Simulation summary

compound & symmetry & case & functional & mean nearest-neighbor separation [Å] & height difference between the highest and lowest nuclei in the film [Å] & minimum interatomic distance [Å] \\
\hline
Hf2N & P-3m1 & (10-10) surface, 16.7 Å film & r2SCAN meta-GGA & 2.221 & 15.41 & 2.099 \\
(11-20) hexagonal GdCuGe surface & P6$_3$/mmc, hexagonal & d$_{slab}$ = 4.2 Å & DFT (PBEsol) & 2.549 & 2.180 & 2.416 \\
(10-10) trigonal CaMgPt$_2$Al$_2$ surface & P-3m1, trigonal & d$_{slab}$ = 3.8 Å & r2SCAN meta-GGA & 2.543 & 3.394 & 2.380 \\
(110) tetragonal Mg$_4$In$_5$Ga surface & P4/mmm, tetragonal & d$_{slab}$ = 9.1 Å & r2SCAN meta-GGA & 3.105 & 7.165 & 3.004 \\